Simulation summary

[DFT (PBEsol)] cubic AlRuTi2 (Fm-3m, no. 225): formation energy from the elements = -0.42 eV atom⁻¹
[r²SCAN+rVV10] trigonal VPtSbS6 (P312, no. 149) (remark: the magnetic order is undecided): site magnetic moment (max.) = 1.61 Bohr magnetons, saturation magnetization = 0.00 T
[r²SCAN+U+rVV10] triclinic V8Al2LuNaCs2Si14O46 (P1, no. 1): rigidity modulus = 30 GPa, Young's modulus = 73 GPa
[r²SCAN+U] tetragonal TcTiO4 (P-421m, no. 113): atomic volume = 10.8 Å3/atom